DFT results

crystal  space group  case  theory  remark  result
MgPbSSe  No. 160  substitutional chlorine on the selenium site, 25% Cl doping  LDA  doubtful  total magnetization of the cell 0.000 μB; maximum local spin moment 0.000 μB
Sc3InAlN5  No. 8  substitutional carbon on the nitrogen site (next to 1 In and 5 Sc), 1 of 15 replaced  r²SCAN+D3(BJ)  doubtful: the moment doesn't fit the electron count, so bands are partly filled on this k-mesh  total magnetization of the cell 0.525 μB; maximum local spin moment 0.198 μB
Zn2SiO4 phase II  -  substitutional gallium on the silicon site, 1 of 4 replaced  PBEsol  doubtful  total magnetization of the cell 0.999 μB
Bi2Sb2S3Te3  -  Pb substituting for Sb (6-fold site) in a sheet, 1 in 4  r2SCAN  doubtful: the moment doesn't fit the electron count, so bands are partly filled on this k-mesh  total magnetization of the cell 0.752 μB; maximum local spin moment 0.056 μB
NaCrSe2  No. 166  substitutional magnesium on the sodium site, 1 of 7 replaced  PBE  -  total magnetization of the cell 22 μB; maximum local spin moment 3.163 μB
Sn3GeO8  Cmmm  neutral Sn vacancy (site 1 of 2), 48-atom cell  PBEsol  -  total magnetization of the cell 3.926 μB; maximum local spin moment 0.450 μB
BaB6  No. 221  substitutional cesium on the barium site, 1 of 4 replaced  PBEsol  doubtful  total magnetization of the cell 0.492 μB; maximum local spin moment 0.005 μB
stannite-type Cu2ZnGeS4  -  neutral zinc vacancy, 32-atom simulation cell  PW91  doubtful: the moment doesn't fit the electron count, so bands are partly filled on this k-mesh  total magnetization of the cell 0.840 μB; maximum local spin moment 0.050 μB